Task: estimate the rev-vdW-DF2 result for BH2OH/Mo(111).
Answer: zero-point energy change on adsorption -0.03 eV, net Bader charge on the adsorbate -0.82 e, work function change on adsorption (one adsorbate per 1.2 nm²) -0.16 eV and highest harmonic wavenumber of the adsorbate 3583 cm-1